## Si(001)-(2×1):Cl at an in-plane strain of −3.0%, reaction GeH4(g) + Cl* → H* + GeH3Cl(g) (exchange with a surface group; the two bonds swap partners) at a surface Si atom, 2.22 nm² supercell
transition-state theory on HSE06-D3(BJ)//r2SCAN+rVV10 results
remark: not checked against measurements
log10 r (r in s⁻¹ per free site), from the gas phase at 1 Torr and 400 °C: -8.9
log10 r (r in s⁻¹ per free site), from the gas phase at 1 Torr and 600 °C: -6.1
log10 r (r in s⁻¹ per free site), from the gas phase at 1 Torr and 800 °C: -4.3
log10 r (r in s⁻¹ per free site), from the gas phase at 1 Torr and 1000 °C: -3.0

## α-cristobalite SiO2(101) with 4.9 single silanols per nm², etch step (*O)3Si(SH) + HCl(g) → (*O)2SiCl(SH) + *OH (HCl breaking the Si-O back bond), 1.63 nm² cell
transition-state theory on HSE06-D3(BJ)//r2SCAN+rVV10 results
remark: r2SCAN+rVV10 missed its lab check on barriers
log₁₀ of the barrier-crossing rate (s⁻¹ per free site) from the gas phase at 25 °C and 1 Torr: -22.4
log₁₀ of the barrier-crossing rate (s⁻¹ per free site) from the gas phase at 250 °C and 1 Torr: -11.8
log₁₀ of the barrier-crossing rate (s⁻¹ per free site) from the gas phase at 600 °C and 1 Torr: -6.1
log10 of the rate constant in s⁻¹ for passage from the adsorbed state through the TS at 25 °C: -19.0
log10 of the rate constant in s⁻¹ for passage from the adsorbed state through the TS at 250 °C: -5.4
log10 of the rate constant in s⁻¹ for passage from the adsorbed state through the TS at 600 °C: 1.8